GGA-PBEsol run on AuCuSn2 (P-3m1), (10-10) surface, 14.7 Å film finished: DOS near EF (about ±0.2 eV) = 0.439 states/eV per atom
GGA-PBEsol run on RuCo₃Al₄ (No. 123) finished: DOS near EF (about ±0.2 eV) = 0.396 states/eV per atom
GGA-PBEsol run on CaCuP (No. 194) (remark: doubtful) finished: DOS near EF (about ±0.2 eV) = 0.083 states/eV per atom
LDA run on Hf₂VS₄Se₂ (No. 8) finished: DOS near EF (about ±0.2 eV) = 0.491 states/eV per atom, spin polarisation of the electronic states near the Fermi level = 79.85 %, largest on-site spin moment = 1.125 μ_B
LDA run on SeS (P4/mmm) finished: DOS near EF (about ±0.2 eV) = 0.479 states/eV per atom, average electron speed at the Fermi level = 14.56 10⁵ m/s
optB88-vdW run on ScNbS4 (P2/m), sheet, 2 layers finished: DOS near EF (about ±0.2 eV) = 0.108 states/eV per atom
LDA run on silver(II,III) oxide (No. 14), (010) slab, d_slab = 13.8 Å finished: DOS near EF (about ±0.2 eV) = 0.586 states/eV per atom
GGA-PBEsol run on BaGa₄Sn (No. 156), (11-20) slab, d_slab = 7.1 Å finished: DOS near EF (about ±0.2 eV) = 0.250 states/eV per atom
GGA-PBE run on beta-tin (No. 141), (100) slab, d_slab = 11.9 Å finished: DOS near EF (about ±0.2 eV) = 0.505 states/eV per atom
vdW-DF run on orthorhombic silver(II) fluoride, free-standing 2D crystal, layer count 1 finished: DOS near EF (about ±0.2 eV) = 1.002 states/eV per atom
r²SCAN run on S (Pm-3m) finished: DOS near EF (about ±0.2 eV) = 0.423 states/eV per atom, average electron speed at the Fermi level = 15.58 10⁵ m/s
GGA-PBEsol run on TaSiC₂ (No. 186), (10-10) slab, d_slab = 8.3 Å finished: DOS near EF (about ±0.2 eV) = 0.206 states/eV per atom
r²SCAN run on tantalum nitride, film with its surfaces parallel to the (11-20) planes, approx. thickness 10 Å, Nb instead of the outermost Ta finished: DOS near EF (about ±0.2 eV) = 0.421 states/eV per atom
GGA-PBE run on TiGa₃, film with its surfaces parallel to the (100) planes, approx. thickness 8 Å, Ge instead of the outermost Ga finished: DOS near EF (about ±0.2 eV) = 0.470 states/eV per atom
LDA run on tantalum phosphide (No. 187), (11-20) slab, d_slab = 8.3 Å (remark: doubtful) finished: DOS near EF (about ±0.2 eV) = 0.533 states/eV per atom
r²SCAN run on BaSn₅ (No. 191), (11-20) slab, d_slab = 10.7 Å (remark: doubtful) finished: DOS near EF (about ±0.2 eV) = 0.389 states/eV per atom